Computed values

CrMn6SnN2 [P4/mmm] by r²SCAN -> abs(m_spin) on Cr (SOC) 2.44 μ_B, total spin magnetic moment with spin-orbit coupling 4.57 μB per formula unit
VCoNiPt [#47] by r²SCAN -> abs(m_spin) on V (SOC) 1.55 μ_B, abs(m_spin) on Co (SOC) 1.48 μ_B, abs(m_spin) on Ni (SOC) 0.27 μ_B, total spin magnetic moment with spin-orbit coupling 0.09 μB per formula unit
SnRuSbO6 [P42nm] by r²SCAN -> abs(m_spin) on Ru (SOC) 0.64 μ_B
CoIr3 [#12] by r²SCAN -> abs(m_spin) on Co (SOC) 1.93 μ_B
LiPuSe2 [#166] by r²SCAN -> abs(m_spin) on Pu (SOC) 4.64 μ_B, total spin magnetic moment with spin-orbit coupling 4.85 μB per formula unit
SrAg2NpBr8 [#2] by r²SCAN+U -> abs(m_spin) on Np (SOC) 2.85 μ_B
NiPt9Al2 [#123] by r²SCAN -> abs(m_spin) on Ni (SOC) 1.06 μ_B, total spin magnetic moment with spin-orbit coupling 1.85 μB per formula unit
LiGdRhSb [#216] by r²SCAN -> abs(m_spin) on Gd (SOC) 7.05 μ_B
Rb2Hg2CrBr4 [I4/mmm] by r²SCAN+rVV10 -> abs(m_spin) on Cr (SOC) 3.40 μ_B
FePd5Au4 [#123] by r²SCAN -> abs(m_spin) on Fe (SOC) 3.44 μ_B
Ba4CmIr3O12 [#12] by r²SCAN -> magnitude of the Cm spin magnetic moment with spin-orbit coupling 5.87 μ_B
RbAgPuSeS2 [P21/m] by r²SCAN+rVV10 -> abs(m_spin) on Pu (SOC) 3.94 μ_B, total spin magnetic moment with spin-orbit coupling 3.89 μB per formula unit
Mn2FeTa6O18 [C2/m] by r²SCAN+U -> abs(m_spin) on Mn (SOC) 4.20 μ_B, abs(m_spin) on Fe (SOC) 3.48 μ_B
Ti4Nb3Bi [#123] by r²SCAN -> abs(m_spin) on Ti (SOC) 0.89 μ_B
RaMn2O3 [Immm] by r²SCAN+U -> abs(m_spin) on Mn (SOC) 4.05 μ_B
Rb2PuCl6 [#186] by r²SCAN+rVV10 -> abs(m_spin) on Pu (SOC) 3.65 μ_B, total spin magnetic moment with spin-orbit coupling 3.84 μB per formula unit
Ti2CoIr2AgAl2 [P-4m2] by r²SCAN -> abs(m_spin) on Co (SOC) 1.63 μ_B
MnSb2O6Te [#15] by r²SCAN+U -> abs(m_spin) on Mn (SOC) 4.11 μ_B
ScTiSb [#129] by r²SCAN -> abs(m_spin) on Ti (SOC) 0.67 μ_B
RbTlNpSe3 [#11] by r²SCAN+rVV10 -> abs(m_spin) on Np (SOC) 2.84 μ_B
YbRh2Si2 [I4/mmm] by r²SCAN -> abs(m_spin) on Yb (SOC) 0.13 μ_B, total spin magnetic moment with spin-orbit coupling 0.14 μB per formula unit
FrBiMnCl6 [#149] by r²SCAN+U+rVV10 -> abs(m_spin) on Mn (SOC) 4.50 μ_B, total spin magnetic moment with spin-orbit coupling 5.00 μB per formula unit
CePuI4 [#74] by r²SCAN+U -> abs(m_spin) on Ce (SOC) 1.48 μ_B, abs(m_spin) on Pu (SOC) 5.45 μ_B, total spin magnetic moment with spin-orbit coupling 7.87 μB per formula unit
Fr2MnBr6 [Fm-3m] by r²SCAN+U+rVV10 -> abs(m_spin) on Mn (SOC) 3.58 μ_B